DFT-PBE run on HoLaCo10 [Imm2] finished: volume = 14.1 A^3/atom
PET-OMat-S (machine-learned potential) run on ZnNiCd2F8 [Immm] finished: bulk modulus B = 89 GPa
DFT (LDA) run on Hf2ZrS2Se4, freestanding sheet (remark: doubtful) finished: conduction-band effective mass = 0.40 m₀
PBE+D3(BJ) run on HfZrTiS6 [R3] finished: volume = 20.5 A^3/atom